Computed values

B2GP-PLYP-D3(BJ)//ωB97X-D3(BJ) run on gas-phase dissociative ionization e⁻ + ZrMeCl2 → ZrMeCl⁺ + Cl + 2 e⁻ (remark: not checked against measurements) finished: thermochemical threshold Eth(0 K) = 12.05 eV
ωB97M-V//ωB97X-D3(BJ) run on gas-phase dissociative ionization e⁻ + SiH(NMe2) → SiH + NMe2⁺ + 2 e⁻ (remark: not checked against measurements; a ground state's spin is unsure; the ion is taken intact, though it has a lower isomer) finished: thermochemical threshold Eth(0 K) = 12.92 eV
ωB97M-V//ωB97X-D3(BJ) run on gas-phase dissociative ionization e⁻ + Co(acac) → Co + acac⁺ (rearranged) + 2 e⁻, acac: acetylacetonato (remark: not checked against measurements) finished: thermochemical threshold Eth(0 K) = 12.18 eV
PBE0-D3(BJ)//ωB97X-D3(BJ) run on gas-phase ion-pair formation e⁻ + GaMe2(OCH2CF3) → GaMe(OCH2CF3)⁺ + CH3⁻ + e⁻ (remark: not checked against measurements) finished: thermochemical threshold Eth(0 K) = 9.76 eV